First-principles data

[hybrid DFT (HSE06)] NaBF₄ (I4₁/a): computed least direct gap = 10.62 eV
[hybrid DFT (HSE06)] thallium zinc chloride (Tl₄ZnCl₆) (Pmn2₁): computed least direct gap = 3.68 eV, computed band gap with spin-orbit coupling = 3.45 eV
[hybrid DFT (HSE06)] Rb2SnO3 (Cmcm): computed least direct gap = 3.93 eV
[hybrid DFT (HSE06)] Ba₂Mg₂SeS₃ (Cm): computed least direct gap = 3.37 eV
[hybrid DFT (HSE06)] beryllium palladium fluoride (BePdF₄) (I-4): computed least direct gap = 3.75 eV
[hybrid DFT (HSE06)] CuAl₄Sb₃Te₂ (I-4m2): computed least direct gap = 1.57 eV
[hybrid DFT (HSE06)] AlPSe₄ (I222): computed least direct gap = 2.40 eV
[hybrid DFT (HSE06)] RbBrCl₄ (C2/m): computed least direct gap = 3.61 eV
[hybrid DFT (HSE06)] NIO₅ (Cm): computed least direct gap = 3.80 eV
[hybrid DFT (HSE06)] Mg₄As₂S (Fd-3m): computed least direct gap = 0.89 eV
[DFT (r2SCAN)] chalcopyrite MgSnP₂: computed least direct gap = 1.76 eV
[r2SCAN+D4] MoTe2O7 (Pmn21): computed least direct gap = 3.30 eV